Calculated properties

| crystal | case | method | remark | result |
|---|---|---|---|---|
| amorphous In-Zn oxide (In:Zn = 5:1) | In atom (bonded to 5 O; to 6 O without the defect; 2.41 Å from the defect) at an O vacancy (charge +2; the missing O was bonded to 4 In; nearest metals In at 2.2 Å, In at 2.2 Å, In at 2.4 Å, In at 2.4 Å and In at 3.0 Å) | LAK on r²SCAN geometries | such values missed their lab check, which had only other elements; a learned potential made the glass | nuclear quadrupole interaction constant C_Q(¹¹⁵In) 215 MHz |
| a-InGaZnO (In:Ga:Zn = 1:3:2) | In atom (bonded to 6 O at 2.05 to 2.45 Å), pristine structure from quench run 8 | HSE06 on r²SCAN geometries | such values missed their lab check, which had only other elements; a learned potential made the glass | nuclear quadrupole interaction constant C_Q(¹¹⁵In) 269 MHz |
| amorphous InGaZnO4 of low density (5.24 g/cm³) | In atom (bonded to 6 O; 3.35 Å from the defect) at an O vacancy holding one H (charge -1; as H on metal; the missing O was bonded to 2 In and 1 Zn; nearest metals In at 1.5 Å, In at 1.8 Å, Zn at 2.1 Å, Ga at 3.3 Å and Zn at 3.5 Å) | HSE06 on r²SCAN geometries | such values missed their lab check, which had only other elements; a learned potential made the glass; it may ionize in a larger cell; metals trap two of the electrons, and in HSE06 such forms are almost never as stable as charge +1 | nuclear quadrupole interaction constant C_Q(¹¹⁵In) -122 MHz |
| a-InGaZnO (In:Ga:Zn = 2:3:1) | In atom (bonded to 5 O; 3.50 Å from the defect) at interstitial H (charge -1; as H on metal; nearest metals Ga at 1.9 Å, In at 1.9 Å, Ga at 3.0 Å, Ga at 3.2 Å and Ga at 3.3 Å) | r²SCAN | such values missed their lab check, which had only other elements; a learned potential made the glass; usually not the lowest form at this charge | nuclear quadrupole interaction constant C_Q(¹¹⁵In) -67 MHz; asymmetry parameter η of the electric field gradient tensor 0.61 |
| amorphous In-Ga-Zn oxide (In:Ga:Zn = 3:1:1) | In atom (bonded to 5 O; 3.24 Å from the defect) at interstitial H (charge -1; as H on metal; nearest metals Zn at 1.7 Å, In at 1.8 Å, Zn at 2.8 Å, Ga at 3.1 Å and In at 3.2 Å) | r²SCAN | such values missed their lab check, which had only other elements; a learned potential made the glass; usually not the lowest form at this charge | nuclear quadrupole interaction constant C_Q(¹¹⁵In) -213 MHz; asymmetry parameter η of the electric field gradient tensor 0.65 |
| non-crystalline In-Ga oxide of metal composition In:Ga = 2:1 | In atom (bonded to 5 O; to 6 O without the defect; 2.23 Å from the defect) at an O vacancy (charge +2; the missing O was bonded to 2 In and 2 Ga; nearest metals In at 2.1 Å, Ga at 2.2 Å, In at 2.2 Å, Ga at 2.5 Å and Ga at 3.7 Å) | r²SCAN | such values missed their lab check, which had only other elements; a learned potential made the glass; the sign means little, as η is near 1 | nuclear quadrupole interaction constant C_Q(¹¹⁵In) 260 MHz; asymmetry parameter η of the electric field gradient tensor 0.96 |
| non-crystalline In-Ga oxide of metal composition In:Ga = 1:1 | In atom (bonded to 6 O; 3.51 Å from the defect) at an O vacancy (charge +2; the missing O was bonded to 3 In; nearest metals In at 2.7 Å, In at 2.7 Å, Ga at 2.8 Å, In at 2.9 Å and In at 3.2 Å) | LAK on r²SCAN geometries | such values missed their lab check, which had only other elements; a learned potential made the glass | nuclear quadrupole interaction constant C_Q(¹¹⁵In) 250 MHz |
| a-InGaZnO (In:Ga:Zn = 4:1:1) | In atom (bonded to 5 O and 1 H; to 5 O without the defect; 2.09 Å from the defect) at interstitial H (charge -1; as H on metal; nearest metals In at 1.8 Å, In at 2.1 Å, Zn at 3.0 Å, In at 3.1 Å and In at 3.4 Å) | r²SCAN | such values missed their lab check, which had only other elements; a learned potential made the glass; usually not the lowest form at this charge | nuclear quadrupole interaction constant C_Q(¹¹⁵In) -352 MHz; asymmetry parameter η of the electric field gradient tensor 0.42 |
| amorphous In-Zn oxide (In:Zn = 1:3) | In atom (bonded to 6 O; 3.99 Å from the defect) at interstitial H (charge -1; as H on metal; nearest metals Zn at 1.6 Å, Zn at 1.7 Å, Zn at 2.7 Å, In at 2.9 Å and Zn at 3.2 Å) | r²SCAN | such values missed their lab check, which had only other elements; a learned potential made the glass; usually not the lowest form at this charge; includes a lasting rearrangement of the glass | nuclear quadrupole interaction constant C_Q(¹¹⁵In) -202 MHz; asymmetry parameter η of the electric field gradient tensor 0.76 |
| a-InGaZnO (In:Ga:Zn = 5:1:6) | In atom (bonded to 6 O; 2.81 Å from the defect) at interstitial H (charge +1; as a hydroxyl; nearest metals In at 2.6 Å, Zn at 2.7 Å, In at 2.8 Å, In at 2.8 Å and Ga at 2.9 Å) | LAK on r²SCAN geometries | such values missed their lab check, which had only other elements; a learned potential made the glass | nuclear quadrupole interaction constant C_Q(¹¹⁵In) 149 MHz |
| a-InGaZnO (In:Ga:Zn = 3:2:1) | In atom (bonded to 5 O; 3.73 Å from the defect) at an O vacancy (charge +2; the missing O was bonded to 2 In, 1 Ga and 1 Zn; nearest metals In at 2.4 Å, In at 2.5 Å, Ga at 2.6 Å, Zn at 2.9 Å and Zn at 3.0 Å) | LAK on r²SCAN geometries | such values missed their lab check, which had only other elements; a learned potential made the glass | nuclear quadrupole interaction constant C_Q(¹¹⁵In) 206 MHz |
| non-crystalline In-Zn oxide of metal composition In:Zn = 1:1 | In atom (bonded to 6 O; to 5 O without the defect; 2.68 Å from the defect) (the higher in coupling of 2 such) at interstitial H (charge -1; as a hydroxyl; nearest metals Zn at 2.6 Å, Zn at 2.6 Å, In at 2.7 Å, In at 2.7 Å and Zn at 3.0 Å) | LAK on r²SCAN geometries | such values missed their lab check, which had only other elements; a learned potential made the glass; it may ionize in a larger cell; metals trap two of the electrons, and in HSE06 such forms are almost never as stable as charge +1; includes a lasting rearrangement of the glass | nuclear quadrupole interaction constant C_Q(¹¹⁵In) 285 MHz |
| a-InGaZnO (In:Ga:Zn = 2:1:3) | In atom (bonded to 6 O; 3.62 Å from the defect) at interstitial H (charge -1; as H on metal; nearest metals Zn at 1.9 Å, In at 1.9 Å, Zn at 2.1 Å, Zn at 2.2 Å and In at 3.4 Å) | HSE06 on r²SCAN geometries | such values missed their lab check, which had only other elements; a learned potential made the glass; usually not the lowest form at this charge; includes a lasting rearrangement of the glass | nuclear quadrupole interaction constant C_Q(¹¹⁵In) 73 MHz |
| amorphous In-Ga oxide (In:Ga = 3:1) | In atom (bonded to 6 O at 2.11 to 2.25 Å), defect-free, quenched sample 6 | HSE06 on r²SCAN geometries | such values missed their lab check, which had only other elements; a learned potential made the glass | nuclear quadrupole interaction constant C_Q(¹¹⁵In) 155 MHz |
| amorphous In-Ga oxide (In:Ga = 1:2) | In atom (bonded to 5 O; to 6 O without the defect; 2.37 Å from the defect) at an O vacancy (charge +2; the missing O was bonded to 3 In and 1 Ga; nearest metals Ga at 2.3 Å, In at 2.3 Å, In at 2.4 Å, In at 2.7 Å and Ga at 2.9 Å) | r²SCAN | such values missed their lab check, which had only other elements; a learned potential made the glass | nuclear quadrupole interaction constant C_Q(¹¹⁵In) 237 MHz; asymmetry parameter η of the electric field gradient tensor 0.52 |
| non-crystalline In-Zn oxide of metal composition In:Zn = 2:1 | In atom (bonded to 6 O; 3.66 Å from the defect) at interstitial H (charge -1; as a hydroxyl; nearest metals Zn at 2.5 Å, In at 2.5 Å, Zn at 2.5 Å, In at 2.9 Å and Zn at 3.1 Å) | LAK on r²SCAN geometries | such values missed their lab check, which had only other elements; a learned potential made the glass; it may ionize in a larger cell; metals trap two of the electrons, and in HSE06 such forms are almost never as stable as charge +1 | nuclear quadrupole interaction constant C_Q(¹¹⁵In) 180 MHz |
| a-InGaZnO (In:Ga:Zn = 1:2:1) | In atom (bonded to 6 O at 2.18 to 2.28 Å), pristine structure from quench run 6 | HSE06 on r²SCAN geometries | such values missed their lab check, which had only other elements; a learned potential made the glass | nuclear quadrupole interaction constant C_Q(¹¹⁵In) 159 MHz |
| amorphous In₂O₃ | In atom (bonded to 6 O; 3.96 Å from the defect) at interstitial H (charge +1; as a hydroxyl; nearest metals In at 2.6 Å, In at 2.7 Å, In at 3.1 Å, In at 3.3 Å and In at 3.4 Å) | HSE06 on r²SCAN geometries | such values missed their lab check, which had only other elements; a learned potential made the glass; includes a lasting rearrangement of the glass | nuclear quadrupole interaction constant C_Q(¹¹⁵In) -195 MHz |
| a-InGaZnO (In:Ga:Zn = 10:1:1) | In atom (bonded to 5 O at 2.05 to 2.23 Å), pristine structure from quench run 6 | HSE06 on r²SCAN geometries | such values missed their lab check, which had only other elements; a learned potential made the glass | nuclear quadrupole interaction constant C_Q(¹¹⁵In) 345 MHz |
| a-InGaZnO (In:Ga:Zn = 5:1:3) | In atom (bonded to 6 O; to 7 O without the defect; 2.59 Å from the defect) at interstitial H (charge -1; as a hydroxyl; nearest metals In at 2.5 Å, In at 2.6 Å, In at 2.6 Å, Ga at 2.7 Å and Zn at 3.0 Å) | r²SCAN | such values missed their lab check, which had only other elements; a learned potential made the glass; it may ionize in a larger cell; metals trap two of the electrons, and in HSE06 such forms are almost never as stable as charge +1 | nuclear quadrupole interaction constant C_Q(¹¹⁵In) 164 MHz; asymmetry parameter η of the electric field gradient tensor 0.71 |
| a-InGaZnO (In:Ga:Zn = 1:1:2) | In atom (bonded to 5 O; 3.78 Å from the defect) at an O vacancy holding two H (charge 0; as two H on metals; the missing O was bonded to 1 Ga and 2 Zn; nearest metals Ga at 1.9 Å, Zn at 1.9 Å, Zn at 2.1 Å, Zn at 3.1 Å and Ga at 3.3 Å) | LAK on r²SCAN geometries | such values missed their lab check, which had only other elements; a learned potential made the glass | nuclear quadrupole interaction constant C_Q(¹¹⁵In) 188 MHz |
| a-InGaZnO (In:Ga:Zn = 4:2:3) | In atom (bonded to 6 O; 3.83 Å from the defect) at an O vacancy with one H 3.4 Å away (charge -1; as H on metal; the missing O was bonded to 1 In, 1 Ga and 2 Zn; the metals nearest to the vacant site are In at 1.4 Å, In at 2.1 Å, In at 2.1 Å, Zn at 3.0 Å and Ga at 3.4 Å) | HSE06 on r²SCAN geometries | such values missed their lab check, which had only other elements; a learned potential made the glass; metals trap two of the electrons, and in HSE06 such forms are almost never as stable as charge +1 | nuclear quadrupole interaction constant C_Q(¹¹⁵In) -291 MHz |
| non-crystalline In-Zn oxide of metal composition In:Zn = 1:5 | In atom (bonded to 5 O; 3.62 Å from the defect) at an O vacancy holding two H (charge 0; as two H on metals; the missing O was bonded to 4 Zn; nearest metals Zn at 1.9 Å, Zn at 1.9 Å, Zn at 2.3 Å, Zn at 2.4 Å and Zn at 3.1 Å) | r²SCAN | such values missed their lab check, which had only other elements; a learned potential made the glass | nuclear quadrupole interaction constant C_Q(¹¹⁵In) 144 MHz; asymmetry parameter η of the electric field gradient tensor 0.38 |